tetragonal LiLaPd6B (112) surface [P4_2/mmc] | DFT-r2SCAN | E_vac − EF: 3.81 eV
rhombohedral Hf3O (10-11) surface [R-3c] | DFT-r2SCAN | E_vac − EF: 3.23 eV
orthorhombic Hf3BN (111) surface [Pnma] | DFT-r2SCAN | E_vac − EF: 3.48 eV
orthorhombic Ti2BeN (150) surface [Cmcm] | DFT-PBEsol | E_vac − EF: 3.78 eV
tetragonal LaOs2Ge2 (001) surface [I4/mmm] | DFT-r2SCAN | E_vac − EF: 2.31 eV
orthorhombic Ba5Ga2 (211) surface [Ibam] | r2SCAN+rVV10 | E_vac − EF: 2.19 eV
cubic LiRuAl2 (331) surface [Fm-3m] | DFT-PBEsol | E_vac − EF: 4.00 eV
cubic Ca3SbO (211) surface [Pm-3m] | r2SCAN+rVV10 | E_vac − EF: 2.89 eV
La2Tm3Ru2 [P-1], (100) surface | DFT-PBEsol | E_vac − EF: 2.64 eV
rhombohedral TaW2Mo2 (01-18) surface [R-3m] | DFT-r2SCAN | E_vac − EF: 4.46 eV
orthorhombic Pt4CuAl (131) surface [Cmmm] | DFT-r2SCAN | E_vac − EF: 5.32 eV
hexagonal TcBe3 (10-10) surface [P6_3/mmc] | DFT-r2SCAN | E_vac − EF: 5.14 eV
orthorhombic silver nickelate (101) surface [Pmmn] | DFT-r2SCAN | E_vac − EF: 4.97 eV
Ni5GaTe2 [I4/mmm], (001) surface | DFT-r2SCAN | E_vac − EF: 4.37 eV
hexagonal CsNb3Sn5 (0001) surface [P6/mmm] | DFT-r2SCAN | E_vac − EF: 2.76 eV
LaSi2 [P6/mmm], (10-11) surface | DFT-r2SCAN | E_vac − EF: 3.81 eV